formula & space group & system & method & remark & isotropic ¹⁷O HFCC [MHz] & oxygen-17 anisotropic hyperfine constant b, defined by A∥ = a + 2b [MHz] \\
\hline
baddeleyite-type hafnia & - & complex formed by N replacing O and Si replacing Hf ($\mathrm{N_{O}}$–$\mathrm{Si_{Hf}}$), charge +2, spin 1/2, on the O site with 3 Hf at a mean 2.08 Å, about C1 symmetry, nucleus: O with 1 Si at 1.71 Å and 2 Hf at 2.15 to 2.19 Å, 2.38 Å from the atom with the most spin & r2SCAN on HSE06 geometries & in a test radical the isotropic part was over 25% off the all-electron value & -26.1 & -7.53 \\
alpha-quartz silicon dioxide & P3$_2$21, No. 154 & interstitial Na ($\mathrm{Na_{i}}$), charge 0, spin 1/2, about C1 symmetry, nucleus: O with 2 Si at 1.60 to 1.76 Å and 1 Na at 2.42 Å, 1.76 Å from the atom with the most spin & r2SCAN on HSE06 geometries & this charge is never the stable one; in a test radical the isotropic part was over 25% off the all-electron value & -132 & -18.6 \\